DD-r2SCAN predicts that a pair made of lithium substituting for aluminum and silicon substituting for aluminum in wurtzite AlN (space group #186) (minimum-energy configuration at every charge state) (remark: not checked against measurements) has a V_rel (q = 0) of -0.4 Å3, a biaxial strain coefficient of the formation energy, (001) plane, tensile strain positive, charge state q = 0 of -45 meV/%, a strain sensitivity of the defect formation energy under [100] uniaxial tensile stress, signed minimum over orientations (q = 0) of -28 meV/% and a maximum ∂E_form/∂ε over orientations, uniaxial tension along [100] with lateral relaxation, charge state 0 of -10 meV/%.
PBEsol ΔSCF on r2SCAN+rVV10 geometries predicts that a C atom (in C6H18N3Sn; bonded to 3 H and N; C-N 1.45 Å; one of 4 alike) of reacted Sn(NMe2)4 (split into C6H18N3Sn (on In) and C2H6N (on P)) on pristine InP (110) facet (surface coverage 0.68 nm⁻²) (remark: not checked against measurements; other products may be lower) has a C 1s core-level shift (CLS) referenced to C with 3 H and one N as bonded neighbors in the isolated Sn(NMe2)4 molecule of -0.67 eV.
r2SCAN+rVV10 predicts that Re_3 on single-layer MoTe2 (most stable 3D or vertical isomer) has a shortest Re-Re bond length in the cluster of 2.26 angstrom, a nearest-neighbour distance to surface Te of 2.56 angstrom, a sum of the Bader charges of the cluster atoms of 0.20 e, a μ_spin(cluster), Hirshfeld of 0.8 Bohr magnetons and a cluster–substrate binding energy excluding the relaxation of the detached cluster (positive = bound) of 4.08 eV.
r²SCAN gives phosphorus substituting for oxygen in monoclinic Ga2O3 (on the O site with 4 Ga neighbours at a mean 2.01 Å, and after taking an electron on the O site with 3 Ga neighbours at a mean 1.87 Å, net spin 0 μB at charge +7 and 1 μB at charge +6) (remark: it has rearranged away from the named sites; the same atoms are lower as another defect; one charge is never the lowest (negative U); an unsure charge correction; one vibration describes it poorly; from an extrapolated curve; such values missed their lab check) a S (q = +6, from the q = +7 geometry) of 84.
r2SCAN on HSE06 geometries predicts that vanadium substituting for aluminum in α-Al2O3 (charge 0, spin 1, about C3 symmetry, nucleus: V with 6 O at 1.94 to 2.03 Å, part of the defect and with the most spin) (remark: transition-metal guests' couplings missed their lab check; the orbital term is left out, and may be large) has an isotropic ⁵¹V hyperfine coupling constant of -100 MHz and an axial anisotropy (A∥ − A_iso)/2 of the ⁵¹V hyperfine tensor of -32.2 MHz.
HSE predicts that rhodium substituting for gallium in InGaZnO4 (space group #10) (Ga and Zn ordered in rows, charge -1, spin 1/2, about Cs symmetry, nucleus: Rh with 5 O at 2.07 to 2.25 Å, part of the defect and with the most spin) (remark: transition-metal guests' couplings missed their lab check; the orbital term is left out, and may be large) has a smallest-magnitude principal value of the ¹⁰³Rh hyperfine tensor of 10.2 MHz, a second-largest-magnitude principal value of the ¹⁰³Rh hyperfine tensor of -37.1 MHz, a principal component of the ¹⁰³Rh A tensor largest in absolute value of 47.7 MHz and a core-polarization contribution to the ¹⁰³Rh Fermi-contact hyperfine term of 13.7 MHz.
r2SCAN+rVV10 gives the reaction O-AlEt2* + OH → O-AlEt(OH)* + Et (ligand's substitution by a radical; following O-H* + AlEt3 → O-AlEt2* + C2H6; the grafted Al is bonded to one O and one OH of the surface) on OH-terminated α-cristobalite SiO2(101), 4.9 single SiOH/nm² (1.63 nm² slab cell) a ZPE correction to the transition state energy, referenced to the separated reactants of 0.06 eV and a ZPE contribution to the overall reaction energy, with reactants and products both at infinite separation of -0.01 eV.
HSE gives a pair made of a substitutional boron atom and a substitutional platinum atom in c-Si (minimum-energy configuration at every charge state) a (0/−) acceptor level above the valence band of 0.72 eV, a ∂(ε(0/-1) − E_VBM)/∂P of -9 meV/GPa and a pressure coefficient of EC − ε(0/-1) of -9 meV/GPa.
rev-vdW-DF2 predicts that a bilayer of BiTeI (Te-Bi-I from the bottom) in AbC CbA stacking (sites lettered from the bottom, anions in capitals) (remark: not checked against measurements; sensitive to the choice of valence shells) has a total energy relative to the AbC AcB stacking of 91.58 meV per unit cell and an interlayer spacing d (between the facing atomic planes) of 3.981 angstrom.
r2SCAN-D4/SMD//B3LYP-D4 with 12 explicit outer waters predicts that the reaction [Co(C4H5O6)(H2O)4]²⁺ ⇌ [Co(C4H4O6)(H2O)4]⁺ + H⁺ in aqueous solution (ligand, in any protonation state: L-tartrate) (remark: the same calculation in ωB97M-V/SMD missed its lab check; the method's mean absolute error on like measurements is 2.6 log units) has a pKa (25 °C) of -0.2.
HISS predicts that Ga vacancy near the pseudomorphic Al0.25Ga0.75N/GaN(0001) interface (1.6 Å into Al0.25Ga0.75N from interface 1, Ga-face (0001) GaN against Al0.25Ga0.75N, site bonded to 4 N) (remark: one site in one model; the same calculation in HSE06 missed its lab check) has a 0/-1 CTL relative to the GaN VBM of 1.66 eV, a -1/-2 CTL relative to the GaN VBM of 2.17 eV and a -2/-3 CTL relative to the GaN VBM of 2.72 eV.
HSE06 on r2SCAN geometries gives an O atom (bonded to 2 In and 1 Zn; to 3 In and 1 Zn without the defect; 3.35 Å from the defect) at an O vacancy (charge 0; the missing O was bonded to 2 In, 1 Ga and 1 Zn; nearest metals Zn at 1.5 Å, Ga at 1.6 Å, In at 2.7 Å, In at 2.7 Å and Zn at 3.2 Å) in amorphous InGaZnO_x (In/Ga/Zn molar ratio 2/1/2) (remark: such values missed their lab check; a learned potential made the glass) a ¹⁷O C_Q of 5.37 MHz.